Calculated properties

1. trigonal MgO8Zn7 (P3m1, #156): DFT-HSE06 density 5.31 g/cm³, energy above competing phases 9 meV/atom
2. rhombohedral As24Co7Cr (R-3, #148): DFT-r2SCAN density 6.67 g/cm³, energy above competing phases 14 meV/atom, cohesive energy 3.56 eV/atom